Calculated properties

At the PET-MAD-S 1.6 (machine-learned potential) level, Pb substituting for In (site 1 of 5) in In5AlN4As2 [P3m1] (1 in 15) shows a ΔE_sub of 1.15 eV.